Computed values

According to r2SCAN+rVV10, F-43m AlSb(100) on Fm-3m LiBr(100) has an interfacial work of separation of 0.249 J m⁻², a shortest film–substrate distance of 2.51 Å and an interface dipole (ID) of 1.50 eV.
At the r2SCAN level, tetragonal ThCuAs2 (P4/nmm) shows a bulk modulus K of 108 GPa.
According to r2SCAN+rVV10, Bi4Ge3O12(110) [I-43d] grown on NaYS2(10-11) [R-3m] has an interfacial work of separation of 0.956 J m⁻², a shortest film–substrate distance of 2.15 Å and an interface dipole (ID) of 0.0114 eV.
At the HSE06 with spin–orbit coupling level, the GaSb0.625As0.375–GaSb heterointerface grown on GaAs0.1875Sb0.8125(001) shows a CBO (GaSb − GaSb0.625As0.375) of 0.399 eV, a VBO (GaSb0.625As0.375 − GaSb) of -0.192 eV, a theoretical E_g(GaSb0.625As0.375) of 0.456 eV and a theoretical E_g(GaSb) of 0.662 eV.